DFT results

HSE06+D3(BJ) run on hexagonal GdHAt₂ (P6₃/mmc), with the lattice vectors of LuHAt₂ finished: calculated band gap = 2.77 eV
DFT-r2SCAN run on NbPO5 (P4/nmm), -0.8% biaxial strain in the (100) plane finished: calculated band gap = 3.75 eV
DFT-PBEsol run on Y4HfZrN6 (C2/m) finished: calculated band gap = 0.00 eV
GW (G0W0@r2SCAN) run on rhombohedral CaMnSi₂O₆ (R-3) finished: calculated band gap = 3.95 eV
DFT (LDA) run on rhombohedral La₂RuLi₃ (R-3m), with the lattice vectors of La₂RuZn₃ finished: calculated band gap = 0.00 eV
LDA+U run on hexagonal HoCo₃B₂ (P6/mmm) finished: calculated band gap = 0.00 eV
DFT-PBEsol run on InGa2AlO6 (R-3), at 5 GPa finished: calculated band gap = 2.77 eV
DFT-HSE06 run on triclinic RbAsH (P-1) finished: calculated band gap = 0.93 eV
WC run on rhombohedral BaCaS₂ (R-3m), ε_biax = +0.8% in the (0001) plane finished: calculated band gap = 1.96 eV
DFT-r2SCAN run on tetragonal AlZr₂Ti (P4/mmm) finished: calculated band gap = 0.00 eV
MS0 run on tetragonal YCu₄Zn₂ (I4/mmm), ε_biax = +2.25% in the (001) plane finished: calculated band gap = 0.00 eV
DFT (LDA) run on tetragonal AgIn₂AsS₂ (I-4m2), under an applied pressure of 1 GPa finished: calculated band gap = 0.00 eV
HSE06+D3 run on BiSBr (P21/m) finished: calculated band gap = 2.26 eV; vs lab value: BiSBr (Pnma): optical gap 1.96 eV (optical absorption)
DFT-HSE06 run on stannite Cu₂ZnGeSe₄ finished: calculated band gap = 0.80 eV; vs lab value: Cu2ZnGeSe4 (phase not stated): band gap 1.57 eV (300 K, direct, average or recommended value)
B1WC run on K2Rb2SSe (P4mm) finished: calculated band gap = 2.71 eV
DD-PBE0 run on orthorhombic CaGa₂S₄ (Cccm) finished: calculated band gap = 4.08 eV; vs lab value: CaGa2S4 (orthorhombic, Fddd): band gap 4.2 eV
DFT-HSE06 run on AuInI4 (I-4), on the lattice of AgInI4 finished: calculated band gap = 2.64 eV
HISS run on monoclinic Ca₆S₅Se (C2/m) finished: calculated band gap = 3.80 eV
HSE06+D3(BJ) run on trigonal Pt₃TeS₂Se₃ (P3m1) (remark: doubtful: it relaxed to a cell whose proportions differ from the given one's by over 8%) finished: calculated band gap = 0.00 eV
HSE12+SOC run on Ni2GeSi (Pmc21) finished: calculated band gap = 0.00 eV
DFT-HSE06 run on tetragonal LaIr₂Zn₂B (P4/mmm) finished: calculated band gap = 0.00 eV
HISS run on trigonal WMo₂Se₂Te₄ (P3m1), ε_biax = +1% in the (0001) plane finished: calculated band gap = 0.71 eV
CAM-B3LYP run on cubic Cu₃N, +1.5% uniaxial deformation along [111] finished: calculated band gap = 3.65 eV; vs lab value: unstrained Cu3N (Pm-3m): band gap 1.75 eV
DFT-HSE06 run on tetragonal Ca₂MgNBi (P4/mmm) finished: calculated band gap = 0.00 eV